{"formula": "tetragonal Pb3SeTe2", "sg": "#139", "case": "at 3 GPa", "xc": "HSE06", "computed lowest direct bandgap [eV]": 0.687}